First-principles data

MgLaCuAu (space group R3m) (on the lattice of MgLaPtAu) was studied in r2SCAN, where its ρ_ph(300 K) in the ab plane equals 20.73 μΩ·cm, its 300 K lattice-scattering resistivity along c equals 59.48 μΩ·cm, its electron-phonon interaction constant lambda equals 0.575 and its average distance an electron travels between collisions at 300 K equals 5.197 nm.

Within PET-MAD-S 1.6 (machine-learned potential), MgAg2SiSe4 (space group I-42m) (+3% uniaxial strain along [001]) (remark: without LO-TO splitting) is found to have a highest optical phonon frequency at Γ of 413 cm⁻¹.

Ti4MoAl (space group P4/mmm) was studied in r2SCAN+rVV10, where its ΔH_f equals -0.16 eV atom⁻¹.

Within r2SCAN, InScO3 (space group R3c) is found to have a compression modulus of 181 GPa.

Within PBEsol+U, ZnY2O4 (space group Cmcm) is found to have a directionally averaged hole effective mass (harmonic mean) of 1.200 m_0.

Within PBEsol, Sc3ZnAl2 (space group P4/mmm) (remark: without LO-TO splitting) is found to have a highest optical phonon frequency at Γ of 288 cm⁻¹.

RbCs2Bi (space group Fm-3m) was studied in r2SCAN, where its ΔH_f equals -0.44 eV atom⁻¹.

Within r2SCAN+rVV10, Al2SbBi (space group I-42d) is found to have a volume per atom of 30.5 Å³ per atom.

ScInZnSe3 (space group Cmcm) (+2% biaxial strain in the (010) plane) was studied in PBEsol (remark: doubtful), where its average electronic part of the relative permittivity equals 10.86 and its isotropically averaged refractive index n(λ → ∞) equals 3.295.

V4MnOs5 (space group Amm2) was studied in r2SCAN, where its volume per atom equals 13.4 Å³ per atom.

ordered CuScSe0.5S0.5Te (space group C2) was studied in PBEsol, where its compression modulus equals 63 GPa.

Within PBEsol, Sb2SeSTe (space group Cc) is found to have a volume per atom of 28.9 Å³ per atom.